Simulation summary

When the band of the scissor of SiH2 bonded to two O (one mode per cell) at the reacting site after the step O-SiH3* + H2O → O-SiH2(OH)* + H2 (earlier: SiH3(NiPr2) binds at O-H and loses NiPr2 as HNiPr2) on α-cristobalite SiO2(101) with a single-silanol density of 4.9 nm⁻² (1.6 nm² cell) is calculated with GGA-PBEsol (remark: not checked against measurements; the product may have lower forms), the IR intensity per cell from the dynamic dipole normal to the surface is 78 km/mol.
When the band of the rock of CH3 bonded to C (mixed with the rock of CH2 bonded to two C; rock of CH2 bonded to C and Si; the lower in wavenumber of 2 such; one mode per cell) at the reacting site after the step Si-H* + Si(nPr)(OMe)3 → Si-Si(nPr)(OMe)2* + MeOH on dimerized Si(100) slab (2×1 reconstruction, one terminal H per dimer atom) (1.2 nm² cell) is calculated with r2SCAN+rVV10 (remark: not checked against measurements; this method's intensities are noisy on Si and Ge, and weak ones by twofold or more; the product may have lower forms), the IR intensity per cell from the dynamic dipole normal to the surface is 13 km/mol.